First-principles data

Q: What does r²SCAN+rVV10 give for W4Se5STe2 in Cm?
A: The ΔHf is -0.5 eV/atom.